Computed values

Compound	Symmetry	Case	Functional	Remark	Result
gaseous WOCl4(AsH3)	-	name: (arsine)tetrachlorooxotungsten	binary-encounter-Bethe (BEB) theory on G0W0 levels//ωB97X-D3(BJ)	not checked against measurements	electron-impact ionisation rate coefficient for Maxwellian electrons at kT = 2 eV 4.8e-16 m³/s; electron-impact ionisation rate coefficient for Maxwellian electrons at kT = 3 eV 4.6e-15 m³/s; electron-impact ionisation rate coefficient for Maxwellian electrons at kT = 5 eV 3.3e-14 m³/s; electron-impact ionisation rate coefficient for Maxwellian electrons at kT = 10 eV 1.8e-13 m³/s
pristine Mo(110) slab	-	band of the C-H stretch of CH bonded to two C and Ru (5 modes per cell) at the reacting site after the step RuCp2 → Ru(C5H5)* + C5H5*, 1.1 nm² cell	rev-vdW-DF2	the product may have lower forms	average interatomic distance in the bonds that stretch 1.089 Å
the reaction CHCHCCHCHCHCCO* → CHCHCCHCHCHC* + CO* on Rh(100)	-	-	optB88-vdW//rev-vdW-DF2	the same calculation in rev-vdW-DF2 missed its lab check	Ea from the adsorbed reactant 0.70 eV
rhombohedral Bi2Se3	R-3m	interstitial C, with the pure elements as reservoirs	r²SCAN+rVV10 with HSE06 band edges	a lower state may be missing; not checked against measurements	formation energy for EF in the middle of the band gap 4.19 eV; favoured charge state with the Fermi energy at the middle of the band gap 4 e
α-cristobalite SiO2(101) surface with 4.9 single silanol groups per nm²	-	band of the Si-O stretch of OH bonded to Si (mixed with the motion of the slab's own bonds; bend of OH bonded to Si; the higher in wavenumber of 2 such; 7 modes per cell) at the reacting site before the step Zr-O-H* + HfCl4 → Zr-O-HfCl3* + HCl (earlier: ZrCl4 binds at O-H and loses Cl as HCl, then H2O replaces the grafted group's Cl with OH, releasing HCl (three times)), 1.6 nm² cell	rev-vdW-DF2	-	average interatomic distance in the bonds that stretch 1.633 Å
amorphous In-Ga-Zn oxide (In:Ga:Zn = 1:4:1)	-	O atom (bonded to 1 In and 2 Ga; 2.75 Å from the defect) at an O vacancy (charge +2; the missing O was bonded to 1 In, 2 Ga and 1 Zn; nearest metals In at 2.4 Å, Ga at 2.5 Å, Zn at 2.7 Å, Ga at 2.8 Å and Zn at 3.2 Å)	r²SCAN	such values missed their lab check; a learned potential made the glass; includes a lasting rearrangement of the glass; the sign means little, as η is near 1	electric quadrupole coupling constant C_Q of the O-17 nucleus 4.80 MHz; EFG asymmetry parameter η 0.91
amorphous Ga-Zn oxide (Ga:Zn = 5:1)	-	O atom (bonded to 2 Ga and 1 Zn; 2.85 Å from the defect) at an O vacancy (charge +2; the missing O was bonded to 3 Ga; nearest metals Ga at 2.2 Å, Ga at 2.5 Å, Ga at 2.6 Å, Ga at 3.1 Å and Zn at 3.1 Å)	LAK on r²SCAN geometries	such values missed their lab check; a learned potential made the glass	electric quadrupole coupling constant C_Q of the O-17 nucleus 4.83 MHz
SiH2(NHtBu)2 adsorbed on bare β-Si3N4(0001)	-	coverage 0.67 per nm², intact	r²SCAN+rVV10	not checked against measurements; partly dissociated, with a bond stretched by over 18%; the surface is metastable, as it has a lower form; at best metastable, as a reacted form is lower in r2SCAN+rVV10	adsorbate binding energy Eb (more negative = stronger binding) -5.66 eV
reaction Ni(tmeda)Cl2* → Ni(CH3N(CH2)CH2CH2N(CH3)CH3)Cl2* + H* on Al/Ni-terminated NiAl(110) precovered with 7.3 CH3 per nm²	-	1.64 nm² cell, tmeda: tetramethylethylenediamine	harmonic transition-state theory on rev-vdW-DF2	this method missed its lab check on clean surfaces' barriers; may be too fast, as any rise to the separated fragments isn't counted; further bonds break past the saddle	log10 k_fwd (s⁻¹) at 200 °C 0.9; log10 k_fwd (s⁻¹) at 300 °C 3.0; log10 k_fwd (s⁻¹) at 400 °C 4.6
Au	Fm-3m, cubic	Si at a substitutional site (Si_{Au})	PBEsol on r²SCAN geometries	not checked against measurements	solution energy of Si relative to bulk Si 0.28 eV
4H-SiC	-	Mg-B pair (Mg_{Si}–B_{Si}), 4H polytype, charge -1, spin 1, on the quasi-cubic site of Si and the quasi-cubic site of Si, about C1 symmetry, nucleus: B with 4 C at 1.67 to 1.78 Å, part of the defect, 1.67 Å from the atom with the most spin	r²SCAN on HSE06 geometries	the ground state is unsure; the sign means little, as η is near 1	¹¹B quadrupolar coupling constant CQ -0.49 MHz
HfSiO4	I41/amd	N on O's site next to P on Si's site, charge -2, atom: P with 1 N at 1.56 Å, 2 O at 1.63 Å and 1 Si at 2.29 Å, part of the defect	HSE06 ΔSCF on r²SCAN geometries	such values missed their lab check, which had only other elements	ΔEB(P 2p) relative to P_Si (q = +1) -4.22 eV
pristine TiN(100)	-	surface Ti atom (bonded to H and 5 N; 0.1 Å below the adsorbate-free surface's top heavy atom; one of 2 alike) beside intact adsorbed SiH3Cl, coverage 0.86 per nm²	r²SCAN+rVV10	at best metastable, as a reacted form is lower	d(Ti–H) 1.96 Å; minimum bond distance r_min(Ti–N) 2.05 Å; maximum Ti–N bond length 2.17 Å
single cobalt atom substituted into the ruthenium lattice 4.4 Å beneath the (10-11) face	-	-	BEEF-vdW on rescaled rev-vdW-DF2 geometries	the same calculation in rev-vdW-DF2 missed its lab check on pure metals; a lower magnetic state may have been missed	substitutional formation energy referenced to ferromagnetic solid Co and to solid Ru 0.40 eV
nitrided SiO2/4H-SiC (polar faces)	-	O atom (bonded to 2 Si at 1.58 to 1.69 Å with an angle of 145°; 2.2 Å from the defect's centre; 0.9 Å into the amorphous SiO2 from the interface at the C face (000-1) of 4H-SiC) at interstitial H (charge -1; 0.2 Å into the amorphous SiO2 from the interface at the C face (000-1) of 4H-SiC) in a stack	HSE06 ΔSCF	atoms' shifts narrowly missed their lab check; one small model of the interface; atoms move off their sites	O 1s chemical shift relative to the same atom in the absence of the defect -1.54 eV
monoclinic Ga2O3	-	Li-Hf pair (Li_{Ga}–Hf_{Ga}), in its lowest form at each charge	HSE	the supercell may bias an open shell's anisotropy; not checked against measurements	formation energy relative to the unstrained crystal at -1.5% hydrostatic volume strain, defect charge 0 179 meV; formation energy relative to the unstrained crystal at +1.5% hydrostatic volume strain, defect charge 0 -185 meV; formation enthalpy change of the defect in charge state 0 with -2% equibiaxial strain in the (001) plane 284 meV; formation enthalpy change of the defect in charge state 0 with +2% equibiaxial strain in the (001) plane -334 meV; formation energy relative to the unstrained crystal at -1% strain under [100] uniaxial stress, defect charge 0 45 meV; formation energy relative to the unstrained crystal at +1% strain under [100] uniaxial stress, defect charge 0 -45 meV